- Rb₂PtC₂ in P3̄m1: r2SCAN+rVV10 crystal density 5.05 g/cc, ΔE vs. competing phases -34 meV/atom, E_coh 4.77 eV per atom